Q: What does optB88-vdW give for La$_2$Y$_2$BiSb in Imma (remark: doubtful: it includes the strain energy of another functional's geometry)?
A: The energy of mixing from LaYBi and LaYSb in the P4/nmm structure is 2.337 meV/atom.

Q: What does optB88-vdW give for La$_4$Y$_4$Bi$_3$Sb in I4mm (remark: doubtful: it includes the strain energy of another functional's geometry)?
A: The energy of mixing from LaYBi and LaYSb in the P4/nmm structure is 1.347 meV/atom.